DFT results

formula; symmetry; case; functional; result
Hf2SeS3; #164; -; r2SCAN+rVV10; "average phonon frequency of the Hf atoms 111 cm^-1; average phonon frequency of the Se atoms 161 cm^-1; average phonon frequency of the S atoms 262 cm^-1"
CdMgTe2; #8; n-type carriers; HSE06 + SOC; "max. power factor/τ (T = 300 K) 1.6 ×10¹⁰ W/(m K² s); max. power factor/τ (T = 600 K) 4.2 ×10¹⁰ W/(m K² s); max. power factor/τ (T = 900 K) 7.7 ×10¹⁰ W/(m K² s)"